| formula | space group | functional | remark | E_f [eV/atom] |
|---|---|---|---|---|
| trigonal LaIrSbO6 | P312 | DFT-PBEsol | - | -1.84 |
| Ta2Pt3S2Se8 | C2/m | PET-MAD-S 1.6 (machine-learned potential) | doubtful: it includes the strain energy of another functional's geometry | -0.61 |